fluorite-type Al2Cu in No. 225, +1.5% (001) biaxial strain | EAM (force field) (remark: without LO-TO splitting) | top optical phonon 320 cm⁻¹